[r2SCAN meta-GGA] ScZrGa4 (Imm2): ε″ (interband, 0.5 eV) = 49, ε″ (interband, 0.75 eV) = 28, ε″ (interband, 1 eV) = 27, ε″ (interband, 1.25 eV) = 34, ε″ (interband, 1.5 eV) = 26, ε″ (interband, 2 eV) = 23
[r2SCAN+rVV10] C9H18CoN3OS2 (P-1): volume = 8.6 Å³/atom
[HSE06 hybrid DFT] UHo₂N₄ (No. 55) (remark: 4f levels left out): calculated smallest direct band-gap energy Eg,dir = 2.77 eV, calculated energy gap including spin-orbit interaction = 2.10 eV, calculated minimum vertical band gap in the presence of SOC = 2.36 eV
[HSE06 hybrid DFT] CuNiCoGe (No. 216): calculated energy band gap = 0.00 eV
[HSE06 hybrid DFT] NaCuNpSe3 (Cmcm): calculated smallest direct band-gap energy Eg,dir = 1.80 eV
[r2SCAN meta-GGA] SnPdSrSi₂ (No. 107): nearest-neighbour Pd–Si distance = 2.45 Å, nearest-neighbour Pd–Sn distance = 2.69 Å, nearest-neighbour Sr–Sn distance = 3.37 Å
[r2SCAN meta-GGA] AuTa₄C₂S (No. 187): unscreened intraband plasma energy = 3.94 eV, smallest principal Drude plasma energy ħω_p = 2.71 eV, lowest plasmon energy = 20.64 eV, plasmonic figure of merit −ε′/ε″ at 633 nm = 0.26, total solar absorptance of an opaque surface = 39 %, daylight transmittance of a 10 nm film = 25 %
[r2SCAN meta-GGA] Zn₁₀Ag₂Ca (No. 69): real part of the dielectric constant at a wavelength of 633 nm = -21, imaginary part of the dielectric constant at a wavelength of 633 nm = 17